First-principles data

Formula; System; Method; Remark; Result
single Ge vacancy in the near-interface region of GeO2 on (001)-oriented Ge; 0.9 Å into the Ge from interface 1, at a site bonded to 2 Ge + 2 O; HSE06; "one site in one model; the defect moves or rebonds away from this site"; "net spin moment (charge state 0) 0.00 μB; shortest distance across the vacancy, O-Ge (charge state 0) 1.77 Å"
an N vacancy with added F near the interface of Si3N4 on the polar faces of Al0.25Ga0.75N; 3.9 Å into the Al0.25Ga0.75N from interface 1, the metal face, (0001), of Al0.25Ga0.75N against Si3N4; HSE06; one site in one model; "net spin moment (charge state +1) 1 μB; length of the F atom's shortest bond, to Ga (charge state +1) 2.012 Å; intrinsic atomic orbital (IAO) charge of the F atom (charge state +1) -0.42 e; largest Hirshfeld spin of one atom, on Ga (charge state +1) 0.36 μB"
C_O with added H near the a-Al2O3/a-InGa3Zn2O8 interface; z = 1.0 Å into amorphous InGa3Zn2O8, with z = 0 at interface 1; HSE06; "one site in one model; the passivant doesn't stay bonded at the defect"; net spin moment (charge state +1) 0.00 μB
Al on Si's site with added H near the interface of nitrided SiO2 on the polar faces of 4H-SiC; 5.8 Å into the 4H-SiC from interface 1, the Si face, (0001), of 4H-SiC against nitrided SiO2; HSE06; one site in one model; "net spin moment (charge state -1) 1 μB; largest Hirshfeld spin of one atom, on H (charge state -1) 0.27 μB"
an N vacancy near the interface of Si3N4 on GaN(1-100); 1.6 Å into the GaN from interface 2, at a site bonded to 4 Ga; HSE06; one site in one model; "net spin moment (charge state -2) 1 μB; shortest distance across the vacancy, Ga-Ga (charge state -2) 2.58 Å; largest Hirshfeld spin of one atom, on Ga (charge state -2) 0.23 μB"
a Ge dangling bond (backed by two Ge and one O) with added OH near the interface of Al2O3 on Ge(001); 0.2 Å into the Ge from interface 2, the lower (001) face of Ge against Al2O3; HSE06; "one site in one model; the passivant also bonds to other atoms"; net spin moment (charge state 0) 0.00 μB
C on O's site with added H near the interface of amorphous SiO2 on amorphous InGaZnO4 (model 2); 6.6 Å into the amorphous InGaZnO4 from interface 1; HSE06; "one site in one model; the passivant doesn't stay bonded at the defect; its depth differs with its charge"; net spin moment (charge state +5) 0.00 μB
an O vacancy with added N near the interface of orthorhombic Hf0.5Zr0.5O2(100) on amorphous Al2O3; 0.7 Å into the amorphous Al2O3 from interface 1; HSE06; one site in one model; "net spin moment (charge state +3) 2 μB; length of the N atom's shortest bond, to O (charge state +3) 1.246 Å; intrinsic atomic orbital (IAO) charge of the N atom (charge state +3) -0.05 e; largest Hirshfeld spin of one atom, on N (charge state +3) 1.13 μB"
DB_Si (Si2O back-bond configuration) with added S near the HfO2/Si(001) interface; in the silicon, 0.5 Å away from interface 1 with HfO2, top (001) face; HSE06; "one site in one model; the passivant also bonds to other atoms"; "net spin moment (charge state -1) 0.00 μB; length of the S atom's shortest bond, to Si (charge state -1) 2.086 Å; intrinsic atomic orbital (IAO) charge of the S atom (charge state -1) -0.57 e"
Fe substituting for Mo adjacent to V_Se in free-standing monolayer 2H-MoSe2; -; HSE06; "the spin is unsure; may be a broken-symmetry spin state; such sites, shapes and spins missed their lab check"; "net spin moment (charge 0) 2 μB; net spin moment (charge -1) 1 μB"
Ge monovacancy in the vicinity of the Si0.75Ge0.25(110)/SiO2 interface with Si0.75Ge0.25 epitaxially strained to Si; distance into Si0.75Ge0.25 from interface 1: 4.8 Å, first coordination shell of 1 Ge and 3 Si; HSE06; "one site in one model; the defect moves or rebonds away from this site; its rebonding leaves an atom further out short of a bond"; "net spin moment (charge state -4) 0.00 μB; shortest distance across the vacancy, Si-Ge (charge state -4) 2.39 Å"
single Si vacancy in the near-interface region of Si2N2O on (001)-oriented Si; site with 4 bonded Si neighbours, 3.5 Å into Si from interface 1; HSE06; "one site in one model; a broken-symmetry spin state"; "net spin moment (charge state -1) 1 μB; shortest distance across the vacancy, Si-Si (charge state -1) 3.49 Å; largest Hirshfeld spin of one atom, on Si (charge state -1) -0.52 μB"